Formula  Symmetry  Method  VRH shear modulus G [GPa]  Young's modulus E in the Hill approximation [GPa]  C11 [GPa]  C12 [GPa]  C13 [GPa]  C33 [GPa]
ordered Cd₀.₄Zn₀.₆S₀.₈Te₀.₂  #160  PET-OMAD-S (machine-learned potential)  20.16  54.42  85.84  46.28  40.52  121.2